First-principles data

crystal, symmetry, case, method, remark, result
SnPd9Hf2, "P4/mmm, No. 123", "Au_Pd (site 1 of 4), 1 in every 18 substituted", HSE06, -, density of states within about 0.4 eV of the Fermi level 0.193 states/eV per atom
BiSrAs, "Cmcm, No. 63", "v_Sr^0, periodic cell with 30 atoms", HSEsol, doubtful, density of states within about 0.4 eV of the Fermi level 0.325 states/eV per atom
Sn3MoS4Te4, "Cm, No. 8", "Bi_Te (4-fold site), 1 in every 8 substituted", r2SCAN, "doubtful: the cells may differ in a second way, such as a distortion that only some of them made, so their differences needn't come from the stated change", density of states within about 0.4 eV of the Fermi level 0.417 states/eV per atom
fluorite-type AmO2, -, -, r2SCAN, doubtful, density of states within about 0.4 eV of the Fermi level 0.684 states/eV per atom; spin polarisation near the Fermi level 100 %